Calculated properties

Within GFN1-xTB (tight binding), zirconium trisulfide in P2_1/m, #11 (ε_biax = -2% in the (001) plane) (remark: doubtful: it relaxed to a cell whose proportions differ from the given one's by over 8%) is found to have a softest optical mode frequency at q = 0 (negative if unstable) of 77.40 cm-1.
rhombohedral Ba2BiTaO6 (ε_biax = -0.8% in the (0001) plane) was studied in GGA-PBEsol, where its softest optical mode frequency at q = 0 (negative if unstable) equals -39.63 cm-1.